r²SCAN run on CsNa2 (Imma) finished: heat of formation = 0.02 eV atom⁻¹
r²SCAN run on VSiB (I41/amd, tetragonal) finished: heat of formation = -0.60 eV atom⁻¹
r²SCAN+rVV10 run on copper gallium chloride CuGaCl4 (P-42c, tetragonal) finished: heat of formation = -1.16 eV atom⁻¹
r²SCAN run on TiRh5Ir4 (P4/mmm) finished: heat of formation = -0.31 eV atom⁻¹
PBE0 run on TiY2SiO7 (Cm, monoclinic) finished: heat of formation = -3.44 eV atom⁻¹
r²SCAN run on yttrium nickel carbide Y3NiC4 (Immm, orthorhombic) finished: heat of formation = -0.33 eV atom⁻¹
r²SCAN run on beryllium oxide BeO (P63/mmc, hexagonal) finished: heat of formation = -2.85 eV atom⁻¹; vs experimental value: BeO (P63mc): formation enthalpy = -609.4 kJ/mol (298 K)
r²SCAN run on IrBeSi (P4/nmm) finished: heat of formation = -0.45 eV atom⁻¹
r²SCAN+U run on hematite (Fe2O3) finished: heat of formation = -1.70 eV atom⁻¹; vs experimental value: formation enthalpy = -824.2 kJ/mol (α, 298 K)
r²SCAN+U run on lithium gallium fluoride LiGaF4 (Cmmm, orthorhombic) finished: heat of formation = -3.02 eV atom⁻¹
r²SCAN+rVV10 run on GeSe (Cmcm, orthorhombic) finished: heat of formation = -0.16 eV atom⁻¹; vs experimental value: GeSe (Pnma): formation enthalpy = -50.3 kJ/mol (298.15 K)
r²SCAN run on ThIrSi (Pnma) finished: heat of formation = -1.00 eV atom⁻¹
r²SCAN+rVV10 run on RbInSiS4 (I222) finished: heat of formation = -1.02 eV atom⁻¹
r²SCAN run on Sr2ZnSiC6 (P-6m2) finished: heat of formation = -0.25 eV atom⁻¹
r²SCAN run on lithium gold fluoride LiAuF2 (R-3m, rhombohedral) finished: heat of formation = -1.99 eV atom⁻¹
r²SCAN run on lanthanum yttrium sulfide La2YS (I4/mmm, tetragonal) finished: heat of formation = -1.04 eV atom⁻¹
r²SCAN+D4 run on Bi4BrCl3 (Cm) finished: heat of formation = -0.71 eV atom⁻¹
PBEsol run on ThGaGe (P-6m2) finished: heat of formation = -0.59 eV atom⁻¹
r²SCAN+rVV10 run on intermetallic LaRu (Pm-3m, cubic) finished: heat of formation = -0.03 eV atom⁻¹
r²SCAN+U run on lutetium chromium fluoride LuCrF6 (R-3, rhombohedral) finished: heat of formation = -3.51 eV atom⁻¹